- Co2Ge7U3 in Cmmm: r²SCAN electrons per atom (filled shells, Ge 4s) 1.3, band centre from the Fermi level (filled shells, Ge 4s) -8.81 eV, electrons per atom (filled shells, Ge 4p) 2.5, band centre from the Fermi level (filled shells, Ge 4p) -3.39 eV
- Cs4Mg2PbSn in Amm2: r²SCAN electrons per atom (filled shells, Sn 5s) 1.8, band centre from the valence band top (filled shells, Sn 5s) -6.34 eV, electrons per atom (filled shells, Sn 5p) 4.1, band centre from the valence band top (filled shells, Sn 5p) -0.71 eV